compound; space group; theory; result
tetragonal Li₁₀Ag₂O₇; I4̄m2; r2SCAN; calculated minimum direct energy gap 0.12 eV
orthorhombic Ba₃PbS₄; Pmmm; HSE06; calculated minimum direct energy gap 2.85 eV
monoclinic B₂O₃; C2; HSE06; calculated minimum direct energy gap 7.71 eV
orthorhombic CsAgCl₂; Cmcm; HSEsol; "calculated minimum direct energy gap 4.07 eV; D_calc 4.48 g/cc; signed distance to the hull of all other phases (positive above) -3 meV/atom"
triclinic Cs₂AgBSe₄; P1̄; HSE06; calculated minimum direct energy gap 2.63 eV
monoclinic LiNi₂TeO₆; Pc; r2SCAN; calculated minimum direct energy gap 0.85 eV
RbAlH4; I41/amd; r2SCAN+rVV10; calculated minimum direct energy gap 4.72 eV
monoclinic Ba₄NF₅; P2/m; HSE06; "calculated minimum direct energy gap 2.88 eV; D_calc 5.13 g/cc"
K3Au3Bi2; C2/m; HSE06; calculated minimum direct energy gap 1.27 eV
orthorhombic Li₄BeO₂(O₂); Cmcm; HSE06; "calculated minimum direct energy gap 5.53 eV; D_calc 2.27 g/cc; signed distance to the hull of all other phases (positive above) 173 meV/atom"
monoclinic CaGdAgS₃; C2/m; r2SCAN+rVV10; calculated minimum direct energy gap 1.86 eV
monoclinic BeP₂O₅F₂; C2/c; HSE06; calculated minimum direct energy gap 8.29 eV